(112)-oriented ScTa2N surface in I4/mmm by r²SCAN -> E_vac − EF 3.71 eV
(001)-oriented Sr2NiSi2 surface in C2/m, spin polarization neglected by r²SCAN -> E_vac − EF 2.41 eV
(001)-oriented V2Si3As surface in P4/nmm by r²SCAN -> E_vac − EF 4.57 eV
Sc2Fe3Co in P4332, (210) surface by r²SCAN -> E_vac − EF 3.55 eV
(110)-oriented HfTi2Al surface in Cmcm by r²SCAN -> E_vac − EF 3.60 eV
(103)-oriented Ti3NbTc4 surface in I4/mmm by r²SCAN -> E_vac − EF 3.98 eV
(112)-oriented Mg5Mo6O15 surface in I-4m2 by r²SCAN -> E_vac − EF 4.33 eV
(211)-oriented cubic perovskite BaNbO3 surface in Pm-3m by r²SCAN -> E_vac − EF 2.55 eV